Simulation summary

Calculations on C14H16CdCl4N2 (P21/c) with r2SCAN + spin-orbit coupling yield a SOC-induced valence-band spin splitting of 0.00 meV, a spin-splitting parameter α of the valence band of 0.00 eV Å, a conduction-electron spin splitting of 0.00 meV and a conduction-band spin-splitting coefficient α of 0.00 eV Å.
With r2SCAN+rVV10, we obtain for CsLiSnAs$_{2}$ (C2/m) a DOS effective mass m$_{d}$* of the conduction band of 0.21 m_e, an electron effective density of states (Nc) at 300 K of 2.3e+18 per cm³, an energy difference between the first and second conduction bands of 0.76 eV, a m$_{h}$ of 0.93 m_e, a DOS effective mass m*$_{DOS}$ (holes) of 2.8 m_e and an effective valence band density of states (300 K) of 1.2e+20 per cm³.
Calculations on YAuSnS3 (Pnma) with r²SCAN yield a ΔE$_{f}$ of -1.16 eV atom⁻¹.
Calculations on BaMg$_{2}$ (Fd$\bar{3}$m) with r²SCAN yield a R(450 nm) of 55 %, a R(550 nm) of 62 %, a R(633 nm) of 70 % and a R(650 nm) of 71 %.
With r2SCAN+rVV10 shifted to the HSE06 gap, we obtain for BaBi$_{2}$F$_{12}$ (P$\bar{1}$) a long-wavelength index of refraction of 1.62, a high-frequency dielectric constant ε$_{∞}$ of 2.62, a refractive index n (λ = 589 nm) of 1.64, a long-wavelength birefringence of 0.028, an optical anisotropy Δn (589 nm) of 0.030 and an Abbe number of 38.
Calculations on Sc2I2Cl (C2/m) with r2SCAN+rVV10 yield an electric field gradient (EFG) V$_{zz}$ at chlorine nuclei of -2.45 ×10²¹ V/m², an asymmetry parameter of the electric field gradient at Cl of 0.32, a magnitude of the Cl quadrupole coupling constant of 4.83 MHz and a highest Cl NQR frequency of 2.46 MHz.
With r²SCAN, we obtain for LaTaSi (P4/nmm) a V/N of 23.3 Å3/atom.
Calculations on KTbP$_{4}$O$_{12}$ (P2$_{1}$) with r²SCAN yield a closest P–O contact distance of 1.48 Å, a closest Tb–O contact distance of 2.29 Å and a closest K–O contact distance of 2.75 Å.
With r²SCAN, we obtain for MgPd$_{4}$Zn$_{2}$Ge (P4/mmm) a D(E$_{F}$) of 0.36 per eV per atom.
Calculations on WNi$_{9}$Al$_{2}$ (P4/mmm) with r²SCAN yield a ΔE$_{f}$ of -0.32 eV atom⁻¹.
With r²SCAN, we obtain for Ag$_{5}$Bi$_{2}$F$_{12}$ (C2/m) an electron effective mass m* of 7.00 m_e.
With r2SCAN+rVV10 shifted to the HSE06 gap, we obtain for Rb2Zn2SnTe4 (C2/m) a principal refractive index at 589 nm (axis nearly normal to the ab plane) of 3.03, a refractive index at 589 nm in a direction 6° from the a axis of 3.31 and a b-axis refractive index at 589 nm of 3.35.
Calculations on Sc$_{3}$CuIn$_{2}$ (P4/mmm) with r²SCAN yield a largest local spin moment inside an integration sphere of 0.38 μ_B.
Calculations on La$_{3}$Mn$_{4}$AmO$_{12}$ (Pm) with r2SCAN+U yield a μ_0M_s of 0.48 T and a spin polarization at the Fermi level of 77 %.
With r²SCAN, we obtain for ZrSb (P2$_{1}$3) a V/N of 22.8 Å3/atom.
Calculations on InVTe$_{2}$O$_{8}$ (P2$_{1}$/c) with r2SCAN+rVV10 yield an electron occupation of the 5s subshell per indium atom of 0.5, a normalized first moment of the occupied In 5s projected density of states about the VBM of -5.26 eV, an electron occupation of the 5p subshell per indium atom of 0.7, a normalized first moment of the occupied In 5p projected density of states about the VBM of -3.65 eV, an electron occupation of the 3d subshell per vanadium atom of 2.9 and a normalized first moment of the occupied V 3d projected density of states about the VBM of -3.17 eV.